Simulation summary

| Formula | Space group | Theory | Result |
|---|---|---|---|
| Mo2RuAl | Immm | r²SCAN | unscreened plasma energy of free electrons 5.77 eV; least unscreened plasma energy over polarisations 4.01 eV; lowest plasmon 22.48 eV; sunlight absorbed by an opaque piece 42 %; daylight through a 10 nm film 14 %; width of hyperbolic range 0.00 eV |
| ScAu<sub>6</sub>Si<sub>2</sub> | P4/mmm, no. 123 | r²SCAN | unscreened plasma energy of free electrons 5.14 eV; plasmonic quality −ε1/ε2 at 633 nm 0.27; sunlight absorbed by an opaque piece 35 %; daylight through a 10 nm film 27 %; width of hyperbolic range 0.00 eV; mean interband ε2 from 800 to 2500 nm 40 |